PBEsol gives zinc-blende SiGe (biaxially strained by +1.5% in the (001) plane, cell otherwise fixed) (remark: doubtful: the result may have an error that comes from the set-up or the analysis) a mean electron effective mass of 0.28 m_e.